Zn8(NH2)8ClF7 (P1) by r²SCAN -> largest coupling of a longitudinal thickness vibration 28.1 %, largest longitudinal piezoelectric strain coefficient 34.3 pC/N, largest longitudinal piezoelectric stress coefficient 0.56 C/m², largest transverse coefficient e31,f of a clamped film 0.22 C/m², largest longitudinal piezoelectric voltage coefficient 612.2 mV m/N, largest harvesting figure e31,f²/ε 0.9 GPa
CsRb3Hf4Ge3O16 (P1, no. 1) by r²SCANh -> calculated least direct gap 4.66 eV, density 4.65 g/cm³, energy above competing phases 26 meV/atom